PdCuRbF<sub>5</sub> (No. 62) by r²SCAN => effective electron mass in the b direction 23 m_0, m<sub>e</sub>* along c 24 m_0, electron effective mass along a 28 m_0
Pb<sub>3</sub>Zn<sub>3</sub>WO<sub>14</sub>P<sub>2</sub> (No. 150) by r²SCAN => in-plane (ab) electron effective mass 24 m_0, m<sub>e</sub>* along c 0.91 m_0
C<sub>24</sub>H<sub>16</sub>Cl<sub>4</sub>Hg<sub>2</sub>N<sub>6</sub> (No. 2) by r²SCAN+rVV10 => effective mass of electrons at an angle of 10° to the crystallographic a axis 1.9 m_0, conduction-band effective mass at 19° from [110] 11 m_0
Sn<sub>4</sub>Ca<sub>4</sub>Sr<sub>3</sub> (No. 71) by r²SCAN => effective electron mass in the b direction 0.18 m_0, electron effective mass along a 1.6 m_0, m<sub>e</sub>* along c 8.4 m_0
Tm<sub>2</sub>DyNa<sub>3</sub>S<sub>6</sub> (No. 12) by r²SCAN => electron effective mass along a 0.48 m_0, effective electron mass in the b direction 0.48 m_0, effective mass of electrons along the ab-plane normal 0.73 m_0
BeCdSe<sub>2</sub> (No. 26) by r²SCAN => m<sub>e</sub>* along c 0.17 m_0, effective electron mass in the b direction 0.19 m_0, electron effective mass along a 0.20 m_0
K<sub>2</sub>As<sub>2</sub>Se<sub>3</sub>S (No. 1) by r²SCAN+rVV10 => effective mass of electrons at an angle of 10° to the crystallographic a axis 0.30 m_0, electron effective mass at 14° from the b axis 1.7 m_0, m<sub>e</sub>* at 16° from the ab-plane normal 5.2 m_0
Ba3InSb3 (Pnma) by r²SCAN+rVV10 => effective electron mass in the b direction 0.14 m_0, electron effective mass along a 0.76 m_0, m<sub>e</sub>* along c 0.81 m_0
NiMnSe<sub>2</sub>O<sub>8</sub> (No. 164) by r²SCAN+U => in-plane (ab) electron effective mass 0.37 m_0, m<sub>e</sub>* along c 0.84 m_0
Yb<sub>2</sub>CoS<sub>2</sub>O<sub>14</sub>Te<sub>2</sub> (No. 2) by r²SCAN+U => effective mass of electrons at an angle of 14° to the crystallographic a axis 22 m_0, m<sub>e</sub>* at 18° from the (010) plane normal 34 m_0
Ga<sub>2</sub>LiRbBr<sub>8</sub> (No. 148) by r²SCAN+rVV10 => in-plane (ab) electron effective mass 0.47 m_0, m<sub>e</sub>* along c 0.69 m_0
Ba<sub>2</sub>O<sub>2</sub>F<sub>2</sub> (No. 14) by r²SCAN => conduction-band effective mass at 2° from [101] 0.85 m_0, effective electron mass in the b direction 1.0 m_0, conduction-band effective mass at 4° from [10−1] 2.1 m_0